Hf2TiS2Se4 (space group P3m1), -4.5% biaxial strain in the (0001) plane, other dimensions held | rVV10 (remark: without LO-TO splitting) | highest-frequency Γ mode without LO–TO splitting 337 cm⁻¹
Fe2Sb2O7 (space group C2/m, monoclinic), using the Fe2As2O7 cell parameters | CHGNet 0.3.0 (machine-learned potential) (remark: doubtful: it relaxed to a cell whose proportions differ from the given one's by over 8%; without LO-TO splitting) | highest-frequency Γ mode without LO–TO splitting 856 cm⁻¹
MnHfN2 (space group P3m1, trigonal), using the ZnHfN2 cell parameters | SevenNet-0 (machine-learned potential) (remark: without LO-TO splitting) | highest-frequency Γ mode without LO–TO splitting 541 cm⁻¹
Ga7N3Sb4 (space group R3, rhombohedral) | DFT-r2SCAN (remark: without LO-TO splitting) | highest-frequency Γ mode without LO–TO splitting 507 cm⁻¹
Ga4Al2N3P3 (space group P3m1, trigonal) | DFT-r2SCAN (remark: without LO-TO splitting) | highest-frequency Γ mode without LO–TO splitting 731 cm⁻¹
Sr4In6O12Te (space group I-43m, cubic) | DFT-PBEsol (remark: without LO-TO splitting) | highest-frequency Γ mode without LO–TO splitting 651 cm⁻¹
ilmenite CdSnO3, [11-20] axis strained uniaxially by +1.5% | DFT-PBEsol (remark: without LO-TO splitting) | highest-frequency Γ mode without LO–TO splitting 592 cm⁻¹
β1-Ni3Si, sheared by +6.75% between the [110] and [001] axes | WC (remark: without LO-TO splitting) | highest-frequency Γ mode without LO–TO splitting 362 cm⁻¹
CaAuAs (space group P-6m2, hexagonal), [1-100] axis strained uniaxially by +4.5% | DFT-PBEsol (remark: without LO-TO splitting) | highest-frequency Γ mode without LO–TO splitting 191 cm⁻¹
Ga5As4Sb (space group I-4, tetragonal) | PET-OMat-S (machine-learned potential) (remark: without LO-TO splitting) | highest-frequency Γ mode without LO–TO splitting 247 cm⁻¹
CdLaLuSiO6 (space group R3, rhombohedral), using the MgLaLuSiO6 cell parameters | DFT-PBEsol (remark: without LO-TO splitting) | highest-frequency Γ mode without LO–TO splitting 836 cm⁻¹
YScZn4 (space group C2/m), on the lattice of YScAg4 | DFT-r2SCAN (remark: without LO-TO splitting) | highest-frequency Γ mode without LO–TO splitting 209 cm⁻¹